Simulation summary

* boron at the Σ13 (510)[001] symmetric tilt boundary of body-centered cubic Mo, one solute atom per 0.76 nm²: DFT-r2SCAN (remark: this method missed its lab check) E_seg at the most stable segregation site, relative to an interstitial site in bulk Mo (negative if bound) -3.96 eV